DFT results

Fr3RbCu3Ag (space group Fmmm) by DFT-r2SCAN -> average distance from Cu to its 8 nearest neighbors 3.763 Å
orthorhombic Au2BaCuPt2 (space group Cccm, #66) by DFT-r2SCAN -> average distance from Cu to its 8 nearest neighbors 2.740 Å